Simulation summary

When GeSi2 (I4_1/amd, no. 141) (uniaxial [100] strain of +2%, laterally clamped) is calculated with sX-LDA, the computed band gap is 0.62 eV.
We ran r2SCAN meta-GGA on SrZn2F6 (C2/m) and found that its lattice constant a is 10.19 Å, its lattice constant b is 4.010 Å, its lattice constant c is 7.388 Å, its density is 4.191 g/cm³, its mean distance to the nearest neighbour is 2.042 Å and its β of the conventional cell is 119.2 °.